First-principles data

EAM (force field) predicts that Ti2TaAl9 [No. 69] (remark: doubtful: it relaxed to a cell whose proportions differ from the given one's by over 8%) has a shear modulus (Hill average) of 15.98 GPa, a Young's modulus (Hill average) of 44.97 GPa, a Poisson's ratio (Hill average) of 0.407, a longitudinal speed of sound in a polycrystal of 4.891 km/s, a transverse speed of sound in a polycrystal of 1.935 km/s and an elastic Debye temperature of 254.6 K.

EAM (force field) gives Pt3Au2 [No. 164] a shear modulus (Hill average) of 43.62 GPa, a Young's modulus (Hill average) of 121.4 GPa, an elastic constant C11 of 231.9 GPa, an elastic constant C12 of 157.3 GPa, an elastic constant C13 of 150.4 GPa and an elastic constant C33 of 321.3 GPa.

PET-OMat-S (machine-learned potential) gives SrNi2Sb2 [P-3m1] a shear modulus (Hill average) of 18.08 GPa, a Young's modulus (Hill average) of 49.46 GPa, an elastic constant C11 of 113.7 GPa, an elastic constant C12 of 64.28 GPa, an elastic constant C13 of 31.35 GPa and an elastic constant C33 of 91.34 GPa.

PET-OMAD-S (machine-learned potential) gives NaLi5 [No. 189] a shear modulus (Hill average) of 3.79 GPa, a Young's modulus (Hill average) of 10.28 GPa, a highest zone-centre vibration of the computed cell of 288.4 cm⁻¹, an energy of mixing from Na and Li in the P63/mmc structure of 25.46 meV/atom, a Poisson's ratio (Hill average) of 0.355 and a longitudinal speed of sound in a polycrystal of 4.919 km/s.